First-principles data

Calculations on KNaWO2F4 (space group P4/nmm) with r2SCAN meta-GGA yield an electrons per atom (filled shells, K 3p) of 6.0, a band centre from the valence band top (filled shells, K 3p) of -11.50 eV, an electrons per atom (filled shells, W 5d) of 3.0, a band centre from the valence band top (filled shells, W 5d) of -4.47 eV, an electrons per atom (filled shells, O 2p) of 4.9 and a band centre from the valence band top (filled shells, O 2p) of -1.02 eV.
With r2SCAN meta-GGA, we obtain for Ba2PdPtGa6 (space group No. 166) an electrons per atom (filled shells, Ga 4s) of 1.2, a band centre from the Fermi level (filled shells, Ga 4s) of -6.60 eV, an electrons per atom (filled shells, Ga 4p) of 2.3 and a band centre from the Fermi level (filled shells, Ga 4p) of -3.26 eV.
Calculations on Sr2Pt3SnGe4 (space group P-4m2) with r2SCAN meta-GGA yield an electrons per atom (filled shells, Ge 4s) of 1.5, a band centre from the Fermi level (filled shells, Ge 4s) of -8.87 eV, an electrons per atom (filled shells, Ge 4p) of 3.0 and a band centre from the Fermi level (filled shells, Ge 4p) of -3.54 eV.
With r2SCAN meta-GGA, we obtain for Sc2Ti4Ge3N3 (space group No. 15) an electrons per atom (filled shells, Sc 3d) of 1.8, a band centre from the Fermi level (filled shells, Sc 3d) of -2.96 eV, an electrons per atom (filled shells, Ti 3d) of 2.7, a band centre from the Fermi level (filled shells, Ti 3d) of -2.81 eV, an electrons per atom (filled shells, Ge 4s) of 1.5 and a band centre from the Fermi level (filled shells, Ge 4s) of -8.95 eV.
With r2SCAN meta-GGA, we obtain for Sc4AuCSb (space group No. 63) an electrons per atom (filled shells, Sc 3d) of 1.8, a band centre from the Fermi level (filled shells, Sc 3d) of -2.20 eV, an electrons per atom (filled shells, Au 5d) of 9.6, a band centre from the Fermi level (filled shells, Au 5d) of -4.85 eV, an electrons per atom (filled shells, C 2p) of 3.5 and a band centre from the Fermi level (filled shells, C 2p) of -2.63 eV.
With r2SCAN+rVV10, we obtain for Cs4GeSiS6 (space group No. 8) an electrons per atom (filled shells, Cs 5p) of 6.0, a band centre from the valence band top (filled shells, Cs 5p) of -7.47 eV, an electrons per atom (filled shells, Ge 4s) of 1.2, a band centre from the valence band top (filled shells, Ge 4s) of -9.61 eV, an electrons per atom (filled shells, Ge 4p) of 2.2 and an electrons per atom (filled shells, Si 3p) of 2.2.
With r2SCAN meta-GGA, we obtain for CsK(BF4)2 (space group R-3m) an electrons per atom (filled shells, Cs 5p) of 6.0, a band centre from the valence band top (filled shells, Cs 5p) of -3.31 eV, an electrons per atom (filled shells, K 3p) of 6.0, a band centre from the valence band top (filled shells, K 3p) of -8.58 eV, an electrons per atom (filled shells, B 2p) of 0.8 and a band centre from the valence band top (filled shells, B 2p) of -3.90 eV.
With r2SCAN meta-GGA, we obtain for Ti2AlSn (space group No. 119) an electrons per atom (filled shells, Ti 3d) of 3.0, a band centre from the Fermi level (filled shells, Ti 3d) of -1.57 eV, an electrons per atom (filled shells, Al 3p) of 2.4, a band centre from the Fermi level (filled shells, Al 3p) of -3.04 eV, an electrons per atom (filled shells, Sn 5s) of 1.3 and a band centre from the Fermi level (filled shells, Sn 5s) of -8.18 eV.
With r2SCAN+rVV10, we obtain for Y6CuTe2 (space group No. 189) an electrons per atom (filled shells, Y 4d) of 2.2, a band centre from the Fermi level (filled shells, Y 4d) of -1.57 eV, an electrons per atom (filled shells, Cu 3d) of 9.6, a band centre from the Fermi level (filled shells, Cu 3d) of -3.41 eV, an electrons per atom (filled shells, Te 5s) of 1.6 and a band centre from the Fermi level (filled shells, Te 5s) of -12.56 eV.
Calculations on CsBa2SnS4Cl (space group No. 14) with r2SCAN+rVV10 yield an electrons per atom (filled shells, Sn 5p) of 2.1, an electrons per atom (filled shells, S 3p) of 5.1, a band centre from the valence band top (filled shells, S 3p) of -1.15 eV, an electrons per atom (filled shells, Cl 3p) of 5.8 and a band centre from the valence band top (filled shells, Cl 3p) of -2.29 eV.
With r2SCAN meta-GGA, we obtain for LaPd6Sb3 (space group No. 1) an electrons per atom (filled shells, La 5d) of 2.0, a band centre from the Fermi level (filled shells, La 5d) of -3.06 eV, an electrons per atom (filled shells, La 4f) of 0.2, a band centre from the Fermi level (filled shells, La 4f) of -2.38 eV, an electrons per atom (filled shells, Pd 4d) of 9.4 and a band centre from the Fermi level (filled shells, Pd 4d) of -3.15 eV.
With r2SCAN+rVV10, we obtain for MgHgBr4 (space group R-3m) an electrons per atom (filled shells, Hg 5d) of 10, a band centre from the valence band top (filled shells, Hg 5d) of -5.64 eV, an electrons per atom (filled shells, Br 4p) of 5.6 and a band centre from the valence band top (filled shells, Br 4p) of -1.86 eV.
Calculations on HfPd5Cu2 (space group No. 139) with r2SCAN meta-GGA yield an electrons per atom (filled shells, Hf 5d) of 2.7, a band centre from the Fermi level (filled shells, Hf 5d) of -3.54 eV, an electrons per atom (filled shells, Pd 4d) of 9.3, a band centre from the Fermi level (filled shells, Pd 4d) of -3.30 eV, an electrons per atom (filled shells, Cu 3d) of 9.8 and a band centre from the Fermi level (filled shells, Cu 3d) of -2.42 eV.
Calculations on ScRu2Ga (space group No. 123) with r2SCAN meta-GGA yield an electrons per atom (filled shells, Ga 4p) of 2.2 and a band centre from the Fermi level (filled shells, Ga 4p) of -3.03 eV.
With r2SCAN+rVV10, we obtain for Pb3Se2Br2 (space group No. 12) an electrons per atom (filled shells, Pb 6s) of 2.0, a band centre from the valence band top (filled shells, Pb 6s) of -7.21 eV, an electrons per atom (filled shells, Pb 6p) of 1.5, an electrons per atom (filled shells, Se 4p) of 4.6, a band centre from the valence band top (filled shells, Se 4p) of -1.93 eV and an electrons per atom (filled shells, Br 4p) of 5.4.
Calculations on BaCuAs2 (space group No. 42) with r2SCAN meta-GGA yield an electrons per atom (filled shells, As 4p) of 4.1 and a band centre from the Fermi level (filled shells, As 4p) of -2.57 eV.
Calculations on Mg8Cu2Ag (space group No. 12) with r2SCAN meta-GGA yield an electrons per atom (filled shells, Cu 3d) of 9.9, a band centre from the Fermi level (filled shells, Cu 3d) of -3.29 eV, an electrons per atom (filled shells, Ag 4d) of 9.9 and a band centre from the Fermi level (filled shells, Ag 4d) of -5.35 eV.
With r2SCAN meta-GGA, we obtain for HfRhGa4 (space group No. 63) an electrons per atom (filled shells, Ga 4p) of 2.1 and a band centre from the Fermi level (filled shells, Ga 4p) of -4.13 eV.
With r2SCAN meta-GGA, we obtain for YBiO2S (space group No. 11) an electrons per atom (filled shells, O 2p) of 4.9, a band centre from the valence band top (filled shells, O 2p) of -3.47 eV, an electrons per atom (filled shells, S 3p) of 4.9 and a band centre from the valence band top (filled shells, S 3p) of -1.45 eV.
Calculations on SrCrF5 (space group No. 15) with r2SCAN+U yield an electrons per atom (filled shells, Cr 3d) of 3.8, a band centre from the valence band top (filled shells, Cr 3d) of -2.18 eV, an electrons per atom (filled shells, F 2p) of 5.7 and a band centre from the valence band top (filled shells, F 2p) of -3.54 eV.
With r2SCAN meta-GGA, we obtain for V5Cr6Al (space group Immm) an electrons per atom (filled shells, V 3d) of 3.9, a band centre from the Fermi level (filled shells, V 3d) of -1.52 eV, an electrons per atom (filled shells, Cr 3d) of 5.2, a band centre from the Fermi level (filled shells, Cr 3d) of -1.67 eV, an electrons per atom (filled shells, Al 3p) of 2.6 and a band centre from the Fermi level (filled shells, Al 3p) of -2.80 eV.
Calculations on SrMgAl2Sn (space group Imm2) with r2SCAN meta-GGA yield an electrons per atom (filled shells, Al 3p) of 2.7, a band centre from the Fermi level (filled shells, Al 3p) of -2.98 eV, an electrons per atom (filled shells, Sn 5s) of 1.4, a band centre from the Fermi level (filled shells, Sn 5s) of -8.02 eV, an electrons per atom (filled shells, Sn 5p) of 3.6 and a band centre from the Fermi level (filled shells, Sn 5p) of -2.81 eV.
With r2SCAN+rVV10, we obtain for NaHgSb (space group No. 186) an electrons per atom (filled shells, Hg 5d) of 9.9, a band centre from the Fermi level (filled shells, Hg 5d) of -7.87 eV, an electrons per atom (filled shells, Sb 5s) of 1.8, a band centre from the Fermi level (filled shells, Sb 5s) of -9.60 eV, an electrons per atom (filled shells, Sb 5p) of 4.4 and a band centre from the Fermi level (filled shells, Sb 5p) of -2.66 eV.
Calculations on Ba2GeO4 (space group P21/c) with r2SCAN meta-GGA yield an electrons per atom (filled shells, Ba 5p) of 5.9, a band centre from the valence band top (filled shells, Ba 5p) of -10.36 eV, an electrons per atom (filled shells, Ge 4s) of 0.5, a band centre from the valence band top (filled shells, Ge 4s) of -5.71 eV, an electrons per atom (filled shells, Ge 4p) of 1.0 and a band centre from the valence band top (filled shells, Ge 4p) of -2.97 eV.
Calculations on Gd2Si2O7 (gadolinium pyrosilicate) (space group No. 14) with r2SCAN meta-GGA yield an electrons per atom (filled shells, Gd 5d) of 1.1, a band centre from the valence band top (filled shells, Gd 5d) of -2.95 eV, an electrons per atom (filled shells, Gd 4f) of 7.1, a band centre from the valence band top (filled shells, Gd 4f) of -2.51 eV, an electrons per atom (filled shells, Si 3p) of 0.9 and a band centre from the valence band top (filled shells, Si 3p) of -4.18 eV.
Calculations on YSc2S (space group No. 160) with r2SCAN meta-GGA yield an electrons per atom (filled shells, Y 4d) of 2.2, a band centre from the Fermi level (filled shells, Y 4d) of -1.15 eV, an electrons per atom (filled shells, Sc 3d) of 1.9, a band centre from the Fermi level (filled shells, Sc 3d) of -2.07 eV, an electrons per atom (filled shells, S 3p) of 4.7 and a band centre from the Fermi level (filled shells, S 3p) of -5.53 eV.
Calculations on Mg3ZrCo8 (space group R3m) with r2SCAN meta-GGA yield an electrons per atom (filled shells, Zr 4d) of 3.4, a band centre from the Fermi level (filled shells, Zr 4d) of -2.60 eV, an electrons per atom (filled shells, Co 3d) of 7.8 and a band centre from the Fermi level (filled shells, Co 3d) of -2.71 eV.
Calculations on Cs4IrO4 (space group No. 12) with r2SCAN meta-GGA yield an electrons per atom (filled shells, Cs 5p) of 5.9, a band centre from the valence band top (filled shells, Cs 5p) of -9.20 eV, an electrons per atom (filled shells, Ir 5d) of 6.7, a band centre from the valence band top (filled shells, Ir 5d) of -3.74 eV, an electrons per atom (filled shells, O 2p) of 5.1 and a band centre from the valence band top (filled shells, O 2p) of -2.89 eV.
With r2SCAN meta-GGA, we obtain for RaNiH6 (space group No. 166) an electrons per atom (filled shells, Ni 3d) of 8.7, a band centre from the valence band top (filled shells, Ni 3d) of -1.21 eV, an electrons per atom (filled shells, H 1s) of 1.3 and a band centre from the valence band top (filled shells, H 1s) of -1.77 eV.
With r2SCAN+rVV10, we obtain for C15H12N6OPbS2 (space group No. 2) an electrons per atom (filled shells, Pb 6s) of 1.9, a band centre from the valence band top (filled shells, Pb 6s) of -5.74 eV, an electrons per atom (filled shells, Pb 6p) of 1.1, a band centre from the valence band top (filled shells, Pb 6p) of -3.40 eV, an electrons per atom (filled shells, C 2p) of 2.6 and a band centre from the valence band top (filled shells, C 2p) of -5.14 eV.
With r2SCAN+rVV10, we obtain for Ba3MnU2S9 (space group No. 164) an electrons per atom (filled shells, Ba 5p) of 6.0, a band centre from the valence band top (filled shells, Ba 5p) of -13.16 eV, an electrons per atom (filled shells, Mn 3d) of 5.3, a band centre from the valence band top (filled shells, Mn 3d) of -2.70 eV, an electrons per atom (filled shells, U 6d) of 2.9 and an electrons per atom (filled shells, U 5f) of 2.9.
With r2SCAN meta-GGA, we obtain for CaLa4Ir2 (space group No. 46) an electrons per atom (filled shells, La 5d) of 2.2, a band centre from the Fermi level (filled shells, La 5d) of -1.95 eV, an electrons per atom (filled shells, La 4f) of 0.2, a band centre from the Fermi level (filled shells, La 4f) of -2.17 eV, an electrons per atom (filled shells, Ir 5d) of 8.0 and a band centre from the Fermi level (filled shells, Ir 5d) of -2.79 eV.